{"compound": "tetragonal AuCuSn", "space_group": "I4mm", "method": "PBEsol", "resistivity ρ at 300 K [μΩ-cm]": 13.1}